compound	system	functional	remark	result
gas-phase reaction Pt(hfac)2 + H2O → Pt(OH)(hfac) + Hhfac	hfac: hexafluoroacetylacetonato	ωB97M(2)//PBE0-D3(BJ)	not checked against measurements	enthalpy of reaction at 298 K 226.2 kJ/mol
gas-phase reaction ZrCl4 + NH3 → ZrCl3(NH2) + HCl	-	r2SCAN-D4//PBE0-D3(BJ)	not checked against measurements	enthalpy of reaction at 298 K 81.1 kJ/mol
gas-phase oxidative addition Ru(chd)(CO)2 + NH3 → RuH(NH2)(chd)(CO)2	chd: 1,3-cyclohexadiene	ωB97M-V//ωB97X-D3(BJ)	this method missed its lab check on transition metals' reaction enthalpies	ΔH_rxn at 298 K 24.0 kJ/mol; free enthalpy of reaction ΔrG at 100 °C and 1 bar 78.5 kJ/mol; free enthalpy of reaction ΔrG at 200 °C and 1 bar 93.2 kJ/mol; free enthalpy of reaction ΔrG at 300 °C and 1 bar 107.7 kJ/mol; free enthalpy of reaction ΔrG at 400 °C and 1 bar 122.0 kJ/mol
WF6 + H2O2 → W(OOH)F5 + HF (gas-phase protonolysis)	-	r2SCAN-D4//ωB97X-D3(BJ)	the same calculation in ωB97M-V missed its lab check on transition metals' reaction enthalpies	ΔH_rxn at 298 K 15.9 kJ/mol
gas-phase reaction Co(iPr-dad)2 → Co(iPr-dad) + iPr-dad	iPr-dad: 1,4-diisopropyl-1,4-diazabutadiene	r2SCAN-D4//PBE0-D3(BJ)	not checked against measurements; a ground state's spin is unsure	enthalpy of reaction at 298 K 335.3 kJ/mol
gas-phase reaction Hf(NHiPr)(NMe2)3 → Hf(NH2)(NMe2)3 + propene	-	ωB97M-V//PBE0-D3(BJ)	not checked against measurements	enthalpy of reaction at 298 K 69.3 kJ/mol; reaction free energy at 298 K and 1 bar 10 kJ/mol; reaction free energy at 500 K and 1 bar -32 kJ/mol; reaction free energy at 700 K and 1 bar -75 kJ/mol
gas-phase formation of Hf(SiH3)I3 and SiH3I from HfI4 and Si2H6 by silylation	-	ωB97M-V//ωB97X-D3(BJ)	not checked against measurements	ΔH_rxn at 298 K 107.4 kJ/mol; free enthalpy of reaction ΔrG at 100 °C and 1 bar 97.9 kJ/mol; free enthalpy of reaction ΔrG at 200 °C and 1 bar 95.4 kJ/mol; free enthalpy of reaction ΔrG at 300 °C and 1 bar 92.8 kJ/mol; free enthalpy of reaction ΔrG at 400 °C and 1 bar 90.3 kJ/mol
the gas-phase reaction Mo(CO)5 + Si(NH2)(OSiH3)3 → MoH(NHSi(OSiH3)3)(CO)5	second reactant: a molecular model of an amino group on oxide; surface modeled: silicon oxynitride	ωB97M-V//ωB97X-D3(BJ)	not checked against measurements; the pair has a much lower bound form, so the molecule may stay on the site instead; the product's new H bridges the metal and a ligand's carbon	ΔH_rxn at 298 K 33.6 kJ/mol; free enthalpy of reaction ΔrG at 100 °C and 1 bar 109.1 kJ/mol; free enthalpy of reaction ΔrG at 200 °C and 1 bar 130.1 kJ/mol; free enthalpy of reaction ΔrG at 300 °C and 1 bar 151.0 kJ/mol; free enthalpy of reaction ΔrG at 400 °C and 1 bar 171.7 kJ/mol